DFT results

r²SCAN run on Li2CaO (P4/nmm) finished: resistivity ρ at 300 K = 24.7 μΩ-cm